| Compound | Space group | Case | Functional | Result |
|---|---|---|---|---|
| In6 La1 Y1 | P-6m2 | neutral yttrium antisite on the indium site (site 2 of 2), vs. pure elements, 24 atoms/cell | MACE-MPA-0 (machine-learned potential) | defect formation enthalpy ΔHf 0.09 eV |
| Mg1 Ni6 P4 | P-6m2 | - | r2SCAN | D(E) averaged from about 0.4 eV below to about 0.4 eV above EF 0.482 states/eV per atom |